Simulation summary

- monoclinic Sr₂EuUO₆ (space group P2₁/c), 151Eu Mössbauer spectrum: r²SCAN europium isomer shift referenced to EuF₃ -2.7 mm/s